| formula | space group | case | method | result |
|---|---|---|---|---|
| Be$_{3}$Li$_{2}$Si | R$\bar{3}$m, #166 | - | r²SCAN | formation energy from the elements 0.00 eV per atom |
| rhombohedral AgBiSe2 | R-3m | - | r2SCAN+rVV10 | net spin moment 0.00 Bohr magnetons per atom |
| Sr$_{2}$GeS$_{4}$ | P2$_{1}$/m, #11 | - | HSE06 | theoretical min. direct gap 3.48 eV |
| L12 AuPd$_{3}$ | Pm$\bar{3}$m, #221 | - | PBEsol | formation energy from the elements -0.05 eV per atom |
| Zr$_{2}$CBi$_{2}$ | P$\bar{3}$m1, #164 | - | r2SCAN+rVV10 | formation energy from the elements -0.68 eV per atom |
| BaN2 | I4/mmm | - | r2SCAN+D3, from the optical spectrum | plasma frequency ω$_{p}$ of the free electrons 5.13 eV |
| Zn$_{2}$H$_{4}$C(CO$_{3}$)$_{2}$ | Cm, #8 | element: C | r2SCAN, with a core hole | average C 1s binding energy (core-hole method) 285.95 eV; site-to-site spread in C 1s binding energy (max − min) 5.59 eV |
| Sn$_{3}$Sb$_{2}$Te$_{3}$ | P4/mmm, #123 | - | PBE | formation energy from the elements -0.17 eV per atom |